First-principles data

[DFT-r2SCAN] ZrO₂ in the monoclinic P21/c phase, Nb substituting on 6.25% of cation sites and N on 3.12% of anion sites, stress-free, one quasi-random Zr30Nb2O62N2 cell (remark: not checked against measurements): mean electronic dielectric constant = 5.06
[DFT (LDA)] tetragonal (P42/nmc) HfO₂:Gd with Gd at a cation-site fraction of 6.25% and compensating V_O at an O-site fraction of 1.56%, clamped to the polar phase's (001) plane at -2% biaxial strain, in its own lowest orientation, one quasi-random Hf30Gd2O63 cell (remark: not checked against measurements): mean electronic dielectric constant = 5.19
[DFT-r2SCAN] tetragonal (P42/nmc) HfO₂:Al with Al at a cation-site fraction of 6.25% and compensating V_O at an O-site fraction of 1.56%, clamped to the polar phase's (111) plane at +2% biaxial strain, in its own lowest orientation, one quasi-random Hf30Al2O63 cell (remark: not checked against measurements; the tetragonal cell is distorted, and is tetragonal only on average): mean electronic dielectric constant = 4.57
[r²SCAN+rVV10] tetragonal (P42/nmc) ZrO₂:Mg with Mg at a cation-site fraction of 6.25% and compensating V_O at an O-site fraction of 3.12%, clamped to the polar phase's (111) plane at 0% biaxial strain, in its own lowest orientation, one quasi-random Zr30Mg2O62 cell (remark: not checked against measurements): mean electronic dielectric constant = 4.94
[r²SCAN+rVV10] tetragonal (P42/nmc) Hf₀.₅Zr₀.₅O₂:Ga with Ga at a cation-site fraction of 12.5% and compensating V_O at an O-site fraction of 3.12%, clamped to the polar phase's (001) plane at 0% biaxial strain, in its own lowest orientation, one quasi-random Hf14Zr14Ga4O62 cell (remark: not checked against measurements; the tetragonal cell is distorted, and is tetragonal only on average): mean electronic dielectric constant = 4.75
[DFT (LDA)] P42/nmc Hf₀.₅Zr₀.₅O₂ containing 3.12 cation% Gd, 3.12 cation% Sc and compensating vacancies on 1.56% of O sites, stress-free, one quasi-random Hf15Zr15GdScO63 cell (remark: not checked against measurements): mean electronic dielectric constant = 5.36
[r²SCAN+rVV10] tetragonal (P42/nmc) HfO₂:Lu with Lu at a cation-site fraction of 6.25% and compensating V_O at an O-site fraction of 1.56%, stress-free, one quasi-random Hf30Lu2O63 cell (remark: not checked against measurements): mean electronic dielectric constant = 4.72
[DFT-HSE06] polar orthorhombic Hf₀.₅Zr₀.₅O₂ (space group Pca2_1) with 3.12% of the cations replaced by In and 3.12% by Ta, stress-free, one quasi-random Hf15Zr15InTaO64 cell (remark: not checked against measurements): mean electronic dielectric constant = 4.56